Relaxed structures from a DFT study of Y on Hf's site next to interstitial H in HfO2 (P21/c)

They can include metastable forms and reference structures, such as a clean host or a free molecule. Learned potentials proposed many of the starting structures, and made any amorphous part.

A periodic cell (HHf47O96Y, charge -2), relaxed in HSE06:
145
Lattice="-4.2489 10.3633 -5.2169 4.2489 10.3633 5.2169 11.0918 -5.1816 -5.2374" pbc="T T T"
Hf 7.74 5.402 -8.916
O 6.172 6.522 -7.946
O 6.658 3.865 -7.721
O 6.647 9.024 -7.72
O 3.368 6.047 -7.052
O 8.457 0.885 -6.999
O 8.485 6.066 -7.033
O 8.474 11.21 -7.04
Hf 5.086 4.973 -6.759
Hf 5.083 10.144 -6.765
Hf 7.3 2.392 -6.304
Hf 2.183 7.542 -6.322
Hf 7.31 7.565 -6.303
O 9.058 -1.758 -6.088
O 3.906 8.631 -6.053
O 3.934 3.454 -6.045
O 9.021 3.48 -6.032
O -1.21 8.656 -6.021
O 9.021 8.651 -6.016
O 10.854 1.275 -5.351
O 5.742 11.612 -5.364
O 10.853 -3.928 -5.319
O 5.735 1.268 -5.336
O 0.599 6.45 -5.338
O 5.734 6.439 -5.347
O 10.823 6.486 -5.338
O 0.626 11.615 -5.347
O 10.854 11.606 -5.344
O 6.219 3.94 -5.112
O 1.107 9.093 -5.13
O 6.202 9.103 -5.115
O 2.949 12.065 -4.48
O 8.045 1.739 -4.418
O 2.931 6.881 -4.447
O 8.035 6.915 -4.416
O -2.169 12.076 -4.418
O 8.032 12.087 -4.417
Hf 9.755 -2.388 -4.159
Hf 4.641 7.978 -4.15
Hf 4.654 13.167 -4.161
Hf 4.651 2.813 -4.141
Hf 9.781 2.833 -4.141
Hf -0.467 7.996 -4.133
Hf 9.799 7.983 -4.125
Hf -0.457 13.175 -4.14
Hf 9.76 13.158 -4.141
Hf 6.878 0.215 -3.728
Hf 11.981 0.209 -3.715
Hf 1.737 5.384 -3.705
Hf 6.875 5.405 -3.697
Hf 1.766 10.579 -3.739
Hf 6.867 10.576 -3.708
Hf 11.98 10.584 -3.694
Hf 6.881 15.777 -3.739
Hf 12.024 5.515 -3.648
O 8.606 -0.854 -3.456
O 3.485 14.684 -3.456
O 3.472 4.32 -3.422
O 8.562 4.299 -3.422
O -1.631 9.504 -3.397
O 3.465 9.458 -3.439
O 8.563 9.488 -3.426
O 8.605 14.688 -3.448
H 12.186 7.469 -3.115
O 5.303 11.701 -2.76
O 5.316 1.333 -2.741
O 10.42 1.322 -2.749
O 0.196 6.542 -2.721
O 5.292 6.525 -2.734
O 10.243 6.46 -2.701
O 0.197 11.689 -2.731
O 10.404 11.728 -2.72
O 5.313 16.879 -2.738
O 5.801 -1.341 -2.521
O 5.77 3.849 -2.51
O 10.873 3.82 -2.508
O 0.68 9.046 -2.497
O 5.768 9.035 -2.494
O 10.822 9.106 -2.501
O 0.66 14.21 -2.526
O 5.789 14.207 -2.539
O 0.724 3.888 -2.437
O 2.57 11.292 -1.98
O 2.554 0.895 -1.818
O 7.611 0.852 -1.832
O 7.567 6.019 -1.788
O 2.516 6.09 -1.821
O 7.607 11.245 -1.828
O 2.51 16.434 -1.828
O 12.66 5.845 -1.654
Hf 4.229 -0.223 -1.544
Hf -0.895 4.98 -1.534
Hf 4.209 4.972 -1.535
Hf 9.33 4.965 -1.529
Hf -0.882 10.16 -1.5
Hf 4.211 10.156 -1.535
Hf 9.309 10.159 -1.526
Hf -0.886 15.315 -1.518
Hf 4.224 15.312 -1.538
Hf 11.588 7.546 -1.223
Hf 1.323 2.368 -1.086
Hf 6.442 2.372 -1.115
Hf 11.56 2.37 -1.114
Hf 1.324 7.577 -1.08
Hf 6.426 7.556 -1.084
Hf 1.354 12.694 -1.122
Hf 6.44 12.752 -1.104
Hf 1.332 17.905 -1.084
O 2.991 13.871 -0.891
O 8.156 3.435 -0.832
O 13.316 3.365 -0.821
O 3.045 3.472 -0.798
O 8.141 8.643 -0.815
O 3.029 8.677 -0.785
O 4.986 11.55 -0.165
O 4.867 6.426 -0.115
O 9.983 6.437 -0.124
O 5.417 14.33 0.043
O 0.233 3.925 0.131
O 5.361 3.918 0.097
O 10.473 3.919 0.09
O 0.233 9.149 0.125
O 5.348 9.071 0.131
O 10.466 9.114 0.082
O 0.265 14.283 0.116
O 0.246 19.47 0.129
O 2.23 11.709 0.467
O 2.071 6.889 0.797
O 7.184 6.905 0.795
O 12.287 6.93 0.781
O 7.198 12.095 0.805
O 2.049 17.306 0.819
Hf 3.775 7.998 1.105
Hf 8.926 7.977 1.052
Y 3.759 13.117 1.085
Hf 6.008 5.398 1.512
Hf 6.024 10.568 1.519
O 2.599 4.292 1.812
O 7.743 9.486 1.791
O 2.607 14.801 1.821
O 2.606 9.454 1.871
O 4.43 6.501 2.496
O 4.486 11.604 2.58
O 4.95 8.992 2.728
Hf 3.373 10.108 3.727

A periodic cell (HHf47O96Y, charge -1, net moment 1 μB), relaxed in HSE06:
145
Lattice="-4.2489 10.3633 -5.2169 4.2489 10.3633 5.2169 11.0918 -5.1816 -5.2374" pbc="T T T"
Hf 7.732 5.394 -8.931
O 6.167 6.516 -7.96
O 6.649 3.846 -7.73
O 6.648 9.024 -7.74
O 8.478 0.876 -7.03
O 3.37 6.047 -7.047
O 8.468 6.045 -7.039
O 8.476 11.223 -7.04
Hf 5.096 4.974 -6.761
Hf 5.093 10.157 -6.759
Hf 7.317 2.379 -6.313
Hf 2.201 7.558 -6.322
Hf 7.307 7.558 -6.328
O 3.936 8.617 -6.082
O 9.039 -1.746 -6.049
O 3.931 3.469 -6.033
O 9.019 3.473 -6.029
O 9.029 8.632 -6.045
O -1.214 8.65 -6.025
O 10.842 -3.946 -5.351
O 5.747 6.446 -5.353
O 10.851 11.618 -5.351
O 5.741 1.255 -5.348
O 10.844 6.44 -5.345
O 0.626 6.451 -5.341
O 0.625 11.617 -5.337
O 5.736 11.623 -5.338
O 10.632 1.262 -5.249
O 6.232 9.125 -5.151
O 6.224 3.946 -5.12
O 1.098 9.101 -5.131
O 2.956 6.887 -4.459
O 7.989 1.782 -4.382
O 8.04 6.923 -4.425
O -2.189 12.08 -4.422
O 2.933 12.096 -4.403
O 8.057 12.089 -4.44
Hf 9.758 -2.372 -4.153
Hf 4.668 8.009 -4.17
Hf 9.771 13.165 -4.154
Hf 4.68 2.803 -4.143
Hf 9.75 2.824 -4.122
Hf -0.459 7.994 -4.139
Hf 9.768 7.991 -4.146
Hf -0.472 13.168 -4.136
Hf 4.664 13.18 -4.146
Hf 6.875 0.221 -3.706
Hf 11.962 0.2 -3.727
Hf 1.78 5.408 -3.707
Hf 6.867 5.415 -3.705
Hf 11.983 5.398 -3.732
Hf 1.749 10.565 -3.698
Hf 6.884 10.578 -3.709
Hf 12 10.577 -3.696
Hf 6.873 15.76 -3.708
O 3.452 9.474 -3.518
O 8.6 -0.844 -3.446
O 3.487 4.296 -3.429
O 8.581 4.352 -3.416
O -1.658 9.486 -3.415
O 8.619 9.515 -3.439
O 3.487 14.684 -3.423
O 8.596 14.676 -3.44
O 0.152 6.489 -2.753
O 5.383 11.774 -2.754
O 5.311 1.335 -2.723
O 10.414 1.343 -2.7
O 5.293 6.52 -2.73
O 10.42 6.522 -2.739
O 0.121 11.705 -2.74
O 10.419 11.702 -2.739
O 5.307 16.89 -2.732
O 5.866 8.99 -2.569
O 5.791 -1.33 -2.515
O 0.703 3.832 -2.517
O 5.8 3.844 -2.504
O 10.9 3.856 -2.511
O 0.637 8.991 -2.512
O 10.909 9.027 -2.508
O 0.672 14.216 -2.502
O 5.795 14.246 -2.501
O 2.575 6.098 -1.866
O 2.502 0.868 -1.813
O 7.608 0.855 -1.798
O 12.723 6.03 -1.835
O 7.608 6.063 -1.807
O 2.358 11.207 -1.811
O 7.625 11.229 -1.811
O 2.498 16.411 -1.81
Hf 4.224 -0.217 -1.534
Hf 4.226 4.943 -1.544
Hf -0.85 4.971 -1.513
Hf 9.331 4.979 -1.538
Hf -0.889 10.146 -1.534
Y 4.251 10.234 -1.534
Hf 9.343 10.154 -1.538
Hf -0.904 15.325 -1.52
Hf 4.227 15.335 -1.524
H 3.428 7.639 -1.444
Hf 1.318 2.372 -1.088
Hf 6.447 2.369 -1.084
Hf 11.553 2.37 -1.105
Hf 6.442 7.575 -1.096
Hf 11.568 7.558 -1.106
Hf 1.309 12.746 -1.09
Hf 6.47 12.763 -1.085
Hf 1.329 17.917 -1.074
Hf 1.142 7.413 -1.041
O 13.283 3.45 -0.85
O 3.085 8.39 -0.925
O 3.038 3.46 -0.813
O 8.165 3.46 -0.823
O 8.163 8.648 -0.815
O 3.059 13.809 -0.821
O 4.861 6.428 -0.115
O 9.987 6.442 -0.128
O 4.949 11.709 -0.038
O 0.24 3.88 0.12
O 5.359 3.918 0.107
O 10.473 3.929 0.096
O 0.237 9.108 0.109
O 10.474 9.109 0.097
O 0.233 14.296 0.12
O 5.368 14.322 0.097
O 0.238 19.465 0.116
O 5.352 9.062 0.169
O 2.021 6.906 0.821
O 7.189 6.896 0.795
O 12.291 6.906 0.786
O 2.069 12.095 0.804
O 7.243 12.063 0.794
O 2.066 17.268 0.803
Hf 3.799 7.942 1.133
Hf 8.905 7.99 1.071
Hf 3.8 13.177 1.085
Hf 6.02 5.388 1.513
Hf 6.015 10.587 1.519
O 2.635 9.503 1.722
O 2.607 4.31 1.802
O 7.729 9.487 1.801
O 2.618 14.678 1.804
O 4.439 6.506 2.498
O 4.431 11.689 2.51
O 4.907 9.016 2.739
Hf 3.357 10.151 3.687

A periodic cell (HHf47O96Y, charge +1, net moment 1 μB), relaxed in HSE06:
145
Lattice="-4.2489 10.3633 -5.2169 4.2489 10.3633 5.2169 11.0918 -5.1816 -5.2374" pbc="T T T"
Hf 7.732 5.392 -8.937
O 6.17 6.518 -7.953
O 6.665 9.026 -7.751
O 6.657 3.845 -7.734
O 8.462 0.855 -7.026
O 8.46 6.026 -7.029
O 3.362 6.05 -6.995
O 8.476 11.226 -7.038
Hf 5.097 4.967 -6.765
Hf 5.102 10.156 -6.773
Hf 7.305 2.378 -6.317
Hf 2.201 7.587 -6.306
Hf 7.328 7.565 -6.34
O 3.954 8.621 -6.061
O 9.043 8.621 -6.055
O 9.02 -1.755 -6.048
O 9.041 3.444 -6.041
O 3.943 3.462 -6.028
O -1.209 8.636 -6.027
O 5.745 11.62 -5.353
O 10.837 -3.937 -5.349
O 10.798 1.227 -5.339
O 5.748 1.258 -5.338
O 5.747 6.441 -5.344
O 10.847 6.427 -5.336
O 0.65 6.459 -5.317
O 0.601 11.648 -5.334
O 10.849 11.62 -5.347
O 6.257 9.121 -5.162
O 6.24 3.938 -5.12
O 1.077 9.135 -5.125
O 8.036 1.74 -4.413
O 8.033 6.915 -4.424
O 2.964 12.003 -4.415
O -2.21 12.105 -4.411
O 8.056 12.096 -4.435
O 2.935 7.004 -4.349
Hf 9.764 -2.383 -4.151
Hf 4.769 7.925 -4.206
Hf 9.769 13.173 -4.153
Hf 4.677 2.804 -4.137
Hf 9.75 2.807 -4.132
Hf -0.476 7.987 -4.149
Hf 9.764 7.983 -4.138
Hf -0.498 13.199 -4.14
Hf 4.675 13.177 -4.145
Hf 6.878 0.21 -3.708
Hf 11.981 0.214 -3.712
Hf 1.768 5.407 -3.689
Hf 6.891 5.387 -3.695
Hf 11.991 5.398 -3.72
Hf 1.612 10.644 -3.714
Hf 6.895 10.583 -3.714
Hf 11.972 10.576 -3.706
Hf 6.871 15.764 -3.689
O 3.385 9.456 -3.57
O 8.606 -0.856 -3.449
O 3.493 4.338 -3.435
O 8.598 4.319 -3.421
O -1.631 9.506 -3.423
O 8.612 9.507 -3.435
O 3.479 14.656 -3.412
O 8.594 14.683 -3.424
O 5.37 11.757 -2.761
O 5.316 1.33 -2.718
O 10.423 1.339 -2.739
O 0.166 6.506 -2.708
O 5.294 6.495 -2.725
O 10.412 6.513 -2.73
O 0.085 11.724 -2.738
O 10.413 11.703 -2.734
O 5.306 16.891 -2.717
O 5.8 8.985 -2.598
O 5.797 -1.332 -2.503
O 5.796 3.834 -2.501
O 10.901 3.85 -2.516
O 0.678 3.856 -2.51
O 0.665 9.018 -2.51
O 10.901 9.022 -2.504
O 0.669 14.218 -2.498
O 5.797 14.237 -2.496
O 2.494 0.866 -1.8
O 7.623 0.862 -1.819
O 7.612 6.049 -1.81
O 12.72 6.031 -1.836
O 2.494 6.06 -1.793
O 2.35 11.222 -1.845
O 7.611 11.22 -1.805
O 2.504 16.41 -1.807
Hf 4.213 -0.215 -1.541
Hf -0.929 4.93 -1.53
Hf 4.227 4.938 -1.531
Hf 9.338 4.969 -1.527
Hf -0.911 10.156 -1.52
Hf 9.338 10.151 -1.531
Y 4.254 10.278 -1.497
Hf -0.896 15.331 -1.512
Hf 4.233 15.337 -1.519
H 3.483 7.633 -1.43
Hf 1.308 2.375 -1.088
Hf 6.452 2.36 -1.096
Hf 11.56 2.378 -1.105
Hf 1.166 7.505 -1.086
Hf 11.543 7.544 -1.099
Hf 6.447 7.571 -1.096
Hf 1.313 12.757 -1.076
Hf 6.481 12.768 -1.081
Hf 1.329 17.917 -1.077
O 3.105 8.409 -0.983
O 3.033 3.461 -0.821
O 8.156 3.455 -0.809
O 13.284 3.456 -0.845
O 8.154 8.644 -0.815
O 3.06 13.813 -0.811
O 4.853 6.437 -0.126
O 9.98 6.433 -0.116
O 4.955 11.719 -0.029
O 0.235 3.921 0.1
O 5.358 3.919 0.106
O 10.473 3.929 0.103
O 0.256 9.087 0.099
O 10.464 9.102 0.101
O 0.229 14.293 0.125
O 5.37 14.329 0.108
O 0.242 19.47 0.114
O 5.35 9.069 0.164
O 2.036 6.924 0.794
O 7.184 6.89 0.789
O 12.288 6.905 0.799
O 2.078 12.087 0.799
O 7.24 12.077 0.809
O 2.064 17.265 0.811
Hf 3.813 7.943 1.14
Hf 8.9 7.984 1.078
Hf 3.801 13.178 1.084
Hf 6.027 5.381 1.52
Hf 6.017 10.589 1.528
O 2.643 9.506 1.715
O 2.613 4.341 1.799
O 7.73 9.488 1.805
O 2.602 14.679 1.803
O 4.445 6.509 2.5
O 4.433 11.699 2.513
O 4.91 9.018 2.738
Hf 3.358 10.154 3.686

A periodic cell (HHf47O96Y), relaxed in HSE06:
145
Lattice="-4.2489 10.3633 -5.2169 4.2489 10.3633 5.2169 11.0918 -5.1816 -5.2374" pbc="T T T"
Hf 7.728 5.392 -8.931
O 6.164 6.518 -7.956
O 6.65 3.848 -7.728
O 6.653 9.023 -7.744
O 8.461 0.852 -7.027
O 3.367 6.048 -7.037
O 8.459 6.034 -7.031
O 8.473 11.219 -7.036
Hf 5.092 4.976 -6.757
Hf 5.09 10.151 -6.764
Hf 7.306 2.381 -6.317
Hf 2.195 7.559 -6.312
Hf 7.301 7.559 -6.322
O 9.019 -1.756 -6.052
O 3.931 8.618 -6.078
O 9.041 3.444 -6.044
O 3.931 3.474 -6.022
O -1.216 8.645 -6.021
O 9.028 8.624 -6.047
O 5.738 11.623 -5.357
O 10.837 -3.937 -5.35
O 10.794 1.223 -5.341
O 5.749 1.256 -5.341
O 0.614 6.45 -5.327
O 5.741 6.439 -5.343
O 10.843 6.428 -5.339
O 0.625 11.621 -5.337
O 10.847 11.615 -5.349
O 6.23 9.122 -5.155
O 6.234 3.934 -5.115
O 1.089 9.103 -5.123
O 8.032 1.742 -4.41
O 2.941 6.892 -4.434
O 8.035 6.917 -4.421
O -2.201 12.089 -4.414
O 2.937 12.097 -4.41
O 8.054 12.092 -4.443
Hf 9.76 -2.382 -4.15
Hf 4.666 8.01 -4.167
Hf 4.667 13.183 -4.151
Hf 9.763 13.17 -4.154
Hf 4.671 2.805 -4.135
Hf 9.742 2.816 -4.134
Hf -0.471 7.989 -4.145
Hf 9.76 7.986 -4.144
Hf -0.472 13.162 -4.135
Hf 6.872 0.211 -3.706
Hf 11.982 0.202 -3.706
Hf 1.767 5.404 -3.703
Hf 6.859 5.412 -3.702
Hf 11.987 5.399 -3.724
Hf 1.758 10.575 -3.706
Hf 6.886 10.578 -3.716
Hf 11.972 10.575 -3.71
Hf 6.87 15.76 -3.7
O 8.603 -0.853 -3.452
O 3.452 9.476 -3.517
O 3.472 4.302 -3.409
O 8.586 4.332 -3.435
O -1.647 9.496 -3.42
O 8.62 9.517 -3.44
O 3.486 14.681 -3.422
O 8.593 14.677 -3.432
O 5.389 11.777 -2.765
O 5.313 1.335 -2.723
O 10.42 1.339 -2.74
O 0.164 6.492 -2.712
O 5.265 6.517 -2.717
O 10.413 6.516 -2.736
O 0.118 11.699 -2.739
O 10.416 11.706 -2.736
O 5.303 16.891 -2.723
O 5.867 8.987 -2.572
O 5.792 -1.329 -2.508
O 0.667 3.837 -2.506
O 5.789 3.848 -2.5
O 10.894 3.852 -2.523
O 0.649 8.996 -2.505
O 10.903 9.023 -2.507
O 0.671 14.209 -2.501
O 5.795 14.247 -2.499
O 2.499 0.868 -1.807
O 7.614 0.86 -1.81
O 12.717 6.029 -1.835
O 2.493 6.072 -1.805
O 7.603 6.056 -1.816
O 2.359 11.204 -1.814
O 7.624 11.23 -1.811
O 2.494 16.409 -1.806
Hf 4.222 -0.217 -1.53
Hf -0.927 4.926 -1.535
Hf 4.219 4.94 -1.528
Hf 9.328 4.974 -1.541
Hf -0.901 10.162 -1.538
Y 4.265 10.249 -1.543
Hf 9.337 10.153 -1.534
Hf -0.901 15.318 -1.516
Hf 4.223 15.334 -1.523
H 3.472 7.664 -1.419
Hf 1.315 2.369 -1.087
Hf 6.447 2.369 -1.088
Hf 11.552 2.375 -1.109
Hf 1.161 7.5 -1.085
Hf 11.54 7.545 -1.103
Hf 6.443 7.574 -1.096
Hf 1.31 12.741 -1.089
Hf 6.475 12.766 -1.087
Hf 1.326 17.915 -1.073
O 13.28 3.451 -0.851
O 3.092 8.41 -0.927
O 3.032 3.456 -0.809
O 8.162 3.462 -0.828
O 8.162 8.644 -0.813
O 3.057 13.805 -0.821
O 4.851 6.434 -0.116
O 9.977 6.435 -0.123
O 4.951 11.714 -0.039
O 0.233 3.916 0.104
O 5.351 3.922 0.104
O 10.475 3.93 0.091
O 0.255 9.088 0.1
O 10.469 9.103 0.1
O 0.227 14.291 0.118
O 5.365 14.322 0.104
O 0.234 19.469 0.117
O 5.35 9.062 0.169
O 2.03 6.908 0.805
O 7.183 6.893 0.795
O 12.288 6.904 0.787
O 2.069 12.091 0.804
O 7.242 12.064 0.797
O 2.059 17.266 0.813
Hf 3.806 7.942 1.144
Hf 8.898 7.988 1.078
Hf 3.8 13.167 1.078
Hf 6.02 5.384 1.517
Hf 6.015 10.585 1.52
O 2.635 9.501 1.725
O 2.612 4.313 1.805
O 7.727 9.486 1.806
O 2.601 14.677 1.795
O 4.439 6.503 2.503
O 4.431 11.687 2.509
O 4.906 9.014 2.742
Hf 3.355 10.152 3.688

A periodic cell (HHf47O96Y, charge -1, net moment 1 μB), relaxed in HSE06:
145
Lattice="-4.2489 10.3633 -5.2169 4.2489 10.3633 5.2169 11.0918 -5.1816 -5.2374" pbc="T T T"
Hf 7.73 5.398 -8.931
O 6.161 6.517 -7.95
O 6.65 3.855 -7.734
O 6.644 9.022 -7.726
O 8.451 0.884 -7.008
O 3.36 6.04 -7.044
O 8.466 6.05 -7.043
O 8.47 11.215 -7.043
Hf 5.079 4.965 -6.761
Hf 5.078 10.141 -6.759
Hf 7.286 2.385 -6.315
Hf 2.183 7.545 -6.318
Hf 7.296 7.555 -6.318
O 3.937 3.436 -6.053
O 9.038 -1.728 -6.048
O 9.015 3.461 -6.039
O -1.206 8.647 -6.029
O 3.908 8.627 -6.046
O 9.013 8.641 -6.041
O 10.848 1.261 -5.353
O 10.789 6.431 -5.363
O 5.735 11.613 -5.355
O 10.846 11.613 -5.354
O 10.841 -3.927 -5.33
O 5.73 1.252 -5.339
O 5.729 6.433 -5.346
O 0.601 6.453 -5.34
O 0.63 11.615 -5.336
O 6.218 3.93 -5.116
O 1.109 9.104 -5.115
O 6.206 9.102 -5.121
O 8.029 1.732 -4.415
O 2.93 6.895 -4.435
O 8.028 6.91 -4.425
O -2.178 12.079 -4.418
O 2.933 12.087 -4.425
O 8.035 12.085 -4.428
Hf 9.763 -2.38 -4.15
Hf 9.754 2.795 -4.153
Hf 9.759 7.984 -4.155
Hf 4.656 13.169 -4.155
Hf 9.759 13.165 -4.156
Hf 4.649 2.803 -4.144
Hf -0.466 7.991 -4.139
Hf 4.645 7.978 -4.15
Hf -0.461 13.169 -4.142
Hf 6.867 0.208 -3.713
Hf 11.98 0.206 -3.719
Hf 1.75 5.388 -3.709
Hf 6.869 5.395 -3.707
Hf 11.959 5.36 -3.708
Hf 1.762 10.576 -3.704
Hf 6.863 10.575 -3.712
Hf 11.977 10.593 -3.701
Hf 6.873 15.762 -3.728
O 3.496 14.699 -3.466
O 8.593 -0.862 -3.438
O 3.485 4.319 -3.43
O 8.591 4.319 -3.438
O -1.638 9.504 -3.419
O 3.477 9.484 -3.435
O 8.571 9.49 -3.437
O 8.596 14.684 -3.447
H 12.56 7.749 -3.039
O 5.298 11.695 -2.751
O 5.312 1.333 -2.734
O 10.412 1.32 -2.746
O 0.197 6.533 -2.724
O 5.305 6.516 -2.734
O 10.396 6.503 -2.743
O 0.193 11.696 -2.731
O 10.398 11.716 -2.731
O 5.312 16.878 -2.742
O 5.796 -1.342 -2.513
O 5.786 3.844 -2.508
O 10.88 3.819 -2.52
O 0.671 9.035 -2.5
O 5.783 9.023 -2.508
O 10.847 9.06 -2.512
O 0.659 14.211 -2.517
O 5.792 14.199 -2.547
O 0.725 3.891 -2.442
O 2.55 0.885 -1.814
O 7.606 0.854 -1.813
O 12.687 5.942 -1.765
O 7.605 6.037 -1.812
O 2.519 6.07 -1.821
O 2.508 11.223 -1.828
O 7.607 11.23 -1.829
O 2.505 16.425 -1.825
Hf 4.23 -0.22 -1.532
Hf -0.899 4.978 -1.534
Hf 4.216 4.963 -1.537
Hf 9.331 4.964 -1.541
Hf -0.904 10.148 -1.525
Hf 4.226 10.136 -1.535
Hf 9.317 10.151 -1.538
Hf -0.895 15.323 -1.527
Hf 4.224 15.315 -1.545
Hf 1.327 2.367 -1.087
Hf 6.44 2.371 -1.099
Hf 11.554 2.364 -1.108
Hf 1.329 7.555 -1.094
Hf 6.435 7.552 -1.093
Hf 11.575 7.558 -1.139
Hf 1.322 12.731 -1.108
Hf 6.441 12.743 -1.108
Hf 1.33 17.91 -1.091
O 3.012 13.84 -0.914
O 8.165 3.443 -0.836
O 13.287 3.41 -0.835
O 3.053 3.46 -0.807
O 3.043 8.642 -0.805
O 8.152 8.638 -0.82
O 4.954 11.546 -0.157
O 4.873 6.423 -0.12
O 9.982 6.434 -0.138
O 5.439 14.342 0.028
O 0.236 3.919 0.128
O 5.362 3.917 0.101
O 10.474 3.923 0.079
O 0.236 9.098 0.111
O 5.357 9.068 0.114
O 10.468 9.104 0.091
O 0.238 14.281 0.113
O 0.237 19.473 0.109
O 2.005 11.993 0.732
O 2.067 6.889 0.794
O 7.182 6.904 0.789
O 12.287 6.916 0.782
O 7.184 12.094 0.801
O 2.045 17.302 0.812
Hf 3.787 7.977 1.085
Hf 8.912 7.978 1.061
Y 3.818 13.144 1.081
Hf 6.011 5.394 1.511
Hf 6.024 10.561 1.52
O 2.602 4.3 1.802
O 2.612 9.477 1.808
O 7.743 9.486 1.792
O 2.6 14.79 1.82
O 4.43 6.499 2.49
O 4.495 11.611 2.572
O 4.933 8.994 2.712
Hf 3.368 10.132 3.699

A periodic cell (HHf47O96Y, charge -2), relaxed in HSE06:
145
Lattice="-4.2489 10.3633 -5.2169 4.2489 10.3633 5.2169 11.0918 -5.1816 -5.2374" pbc="T T T"
Hf 7.731 5.389 -8.932
O 6.163 6.502 -7.962
O 6.644 3.839 -7.729
O 6.634 9.013 -7.745
O 3.37 6.043 -7.053
O 8.483 11.232 -7.054
O 8.485 0.887 -7.03
O 8.471 6.052 -7.048
Hf 5.096 4.97 -6.762
Hf 5.099 10.159 -6.766
Hf 7.323 2.373 -6.308
Hf 2.203 7.555 -6.323
Hf 7.304 7.558 -6.338
O 3.935 8.615 -6.082
O 9.033 -1.744 -6.039
O 3.926 3.466 -6.035
O 8.999 3.496 -6.017
O -1.214 8.648 -6.022
O 9.026 8.636 -6.049
O 5.728 1.253 -5.353
O 5.746 6.45 -5.36
O 10.852 11.615 -5.353
O 10.841 -3.971 -5.349
O 0.628 6.449 -5.341
O 10.842 6.445 -5.349
O 0.625 11.609 -5.337
O 5.734 11.622 -5.333
O 10.511 1.281 -5.212
O 6.23 9.126 -5.151
O 6.212 3.956 -5.12
O 1.104 9.096 -5.134
O 2.961 6.879 -4.473
O 7.948 1.812 -4.362
O 8.04 6.924 -4.43
O -2.18 12.065 -4.429
O 2.93 12.093 -4.4
O 8.058 12.078 -4.445
Hf 4.665 8.006 -4.173
Hf 9.77 7.993 -4.15
Hf 9.772 13.156 -4.155
Hf 9.745 -2.373 -4.146
Hf 4.682 2.804 -4.144
Hf 9.751 2.834 -4.115
Hf -0.451 7.993 -4.128
Hf -0.475 13.17 -4.139
Hf 4.661 13.176 -4.146
Hf 11.946 0.194 -3.807
Hf 6.872 0.228 -3.705
Hf 1.779 5.41 -3.694
Hf 6.869 5.418 -3.706
Hf 11.982 5.399 -3.736
Hf 1.74 10.556 -3.691
Hf 6.879 10.576 -3.708
Hf 12.02 10.574 -3.683
Hf 6.87 15.753 -3.711
O 3.449 9.471 -3.516
O 8.58 -0.845 -3.44
O 3.493 4.295 -3.436
O 8.573 4.363 -3.401
O -1.67 9.47 -3.409
O 8.613 9.51 -3.438
O 3.487 14.683 -3.423
O 8.591 14.665 -3.44
O 0.152 6.488 -2.759
O 5.378 11.77 -2.752
O 5.304 1.333 -2.721
O 10.402 1.338 -2.689
O 5.309 6.519 -2.737
O 10.419 6.523 -2.743
O 0.12 11.709 -2.74
O 10.417 11.694 -2.741
O 5.306 16.886 -2.734
O 5.863 8.991 -2.568
O 5.786 -1.334 -2.516
O 0.73 3.82 -2.528
O 5.803 3.841 -2.504
O 10.905 3.858 -2.503
O 0.63 8.996 -2.518
O 10.907 9.026 -2.509
O 0.67 14.219 -2.503
O 5.792 14.241 -2.499
O 2.633 6.138 -1.901
O 2.502 0.86 -1.814
O 7.601 0.85 -1.791
O 12.721 6.028 -1.836
O 7.609 6.067 -1.8
O 2.358 11.212 -1.81
O 7.622 11.229 -1.813
O 2.501 16.411 -1.811
Hf 4.222 -0.223 -1.533
Hf 4.228 4.944 -1.549
Hf -0.793 4.99 -1.478
Hf 9.331 4.98 -1.535
H 3.393 7.633 -1.461
Hf -0.883 10.135 -1.533
Y 4.242 10.226 -1.53
Hf 9.343 10.153 -1.541
Hf -0.92 15.334 -1.533
Hf 4.228 15.334 -1.521
Hf 1.313 2.367 -1.088
Hf 6.445 2.366 -1.082
Hf 11.558 2.354 -1.118
Hf 6.438 7.574 -1.096
Hf 11.579 7.563 -1.106
Hf 1.304 12.752 -1.089
Hf 6.466 12.76 -1.082
Hf 1.329 17.913 -1.07
Hf 1.138 7.346 -0.983
O 3.085 8.387 -0.916
O 13.282 3.449 -0.849
O 3.044 3.454 -0.824
O 8.162 3.458 -0.82
O 8.16 8.649 -0.814
O 3.059 13.811 -0.821
O 4.865 6.424 -0.111
O 9.983 6.444 -0.128
O 4.945 11.707 -0.037
O 0.221 3.802 0.128
O 5.361 3.914 0.109
O 10.469 3.927 0.098
O 0.229 9.119 0.11
O 10.471 9.111 0.096
O 0.233 14.297 0.121
O 5.368 14.322 0.095
O 0.241 19.45 0.119
O 5.359 9.067 0.169
O 7.19 6.895 0.797
O 12.283 6.892 0.783
O 2.064 12.102 0.805
O 7.24 12.062 0.794
O 2.071 17.262 0.8
O 2.013 6.955 0.863
Hf 3.795 7.946 1.13
Hf 8.906 7.989 1.069
Hf 3.799 13.182 1.092
Hf 6.018 5.387 1.514
Hf 6.012 10.587 1.52
O 2.645 9.524 1.718
O 2.607 4.311 1.783
O 7.727 9.484 1.799
O 2.633 14.678 1.811
O 4.444 6.508 2.496
O 4.43 11.689 2.512
O 4.909 9.015 2.741
Hf 3.354 10.146 3.688
